Simulation summary

At the Boltzmann equation in r²SCAN level, ScMo<sub>2</sub>O<sub>6</sub> (P2<sub>1</sub>/c, #14) shows a fraction of the phonon thermal conductivity carried by interband tunneling at 300 K (r2SCAN BTE) of 4.79 % and a mean relative spectral width of the phonon modes at 300 K from Boltzmann transport theory at the r²SCAN level of 1.59 %.
According to r²SCAN+U, Fe<sub>7</sub>Ti<sub>5</sub>O<sub>18</sub> (P1, #1) has a V/N of 10.5 Å3/atom.
According to an optimally tuned hybrid (PBE-based), Ti<sub>2</sub>SnO<sub>6</sub> (P4<sub>2</sub>/mnm, #136) has an optimally tuned α<sub>SR</sub> of 22.1 % and a second central moment of the Wannier function used in the tuning procedure of 1.09 Å².
At the GGA-PBEsol level, HfPtGe (Pnma, #62) shows an E<sub>form</sub> of -0.96 eV atom⁻¹.
At the r²SCAN level, GeNb<sub>2</sub>O<sub>6</sub> (C2/c, #15) shows a density of 5.17 g/cc, a decomposition energy (negative if stable) of 23 meV per atom and a cohesive energy (E<sub>coh</sub>) of 6.28 eV atom⁻¹.
At the Meep, on r²SCAN+U with the gap of HSE06 level, wolframite-type MnMoO<sub>4</sub> (gap: HSE06, wavelength: 365, period: 100, width: 30, height: 150) shows an extinction ratio of the wire-grid polarizer at 365 nm of 12.9 dB and a wire grid polariser transmission at 365 nm of 75 %.
According to r²SCAN, SnTa<sub>2</sub>Se<sub>4</sub> (Imm2, #44) has an E<sub>form</sub> of -0.75 eV atom⁻¹.
At the r²SCAN level, the (11-20) surface of Zr<sub>6</sub>Ti<sub>12</sub>O (R-3m, #166) shows an electron work function of 3.19 eV.